GaAl3AsP3 (space group P3m1) was studied in r²SCAN+SOC, where its volume equals 21.1 Å³/atom.